Simulation summary

When the (111) surface of Ag4AsPS6 (Cm) is calculated with r2SCAN, the surface energy is 0.24 J/m².